First-principles data

When monoclinic AgCuSe2 (P21/c) is calculated with r2SCANh, the total magnetic moment per atom is 0.00 Bohr magnetons per atom.